First-principles data

When ruthenium tungsten oxide (Ru3WO8) (space group No. 148) (+2.4% biaxial strain parallel to (0001)) is calculated with LDA, the density of states within about 0.4 eV of the Fermi level is 0.661 states/eV per atom.
We ran MACE-MPA-0 (machine-learned potential) on the La-Mn-Ga compound LaMnGa2 (space group No. 123) (+2.4% biaxial strain parallel to (001)) and found that its energy relative to the unstrained cell is 6.256 meV/atom and its mean in-plane stress, positive in tension is 2.042 GPa.
We ran PBEsol on magnesium cadmium zinc oxide (Mg2CdZn3O6) (space group No. 146) and found that its lowest optical phonon at the zone centre (negative if imaginary) is 77.92 cm⁻¹.
We ran LDA on silver niobium sulfide (Ag3NbS4) (space group No. 215) and found that its formation energy is -0.52 eV/atom.
When ordered PbHf0.5Ti0.5O3 (space group No. 25) is calculated with PBEsol, the volume is 13.3 Å³/atom.
We ran PBE on N8 Pb3 Si3 (space group No. 174) (remark: doubtful: it includes the strain energy of another functional's geometry) and found that its formation energy is 0.19 eV/atom.
We ran r2SCAN on ordered Ta0.2Nb0.8N (space group No. 12) (P = 5 GPa) and found that its volume is 10.7 Å³/atom.
When a 2D form of platinum diselenide is calculated with PW91, the electron affinity is 4.43 eV.